DFT results

- LiBaSH in P4/nmm, #129: PBEsol bulk modulus 35 GPa
- LiSc2TaO6 in R3, #146, +2.25% (0001) biaxial strain, out-of-plane dimension fixed: DD-RSH-CAM+SOC calculated smallest direct gap 7.460 eV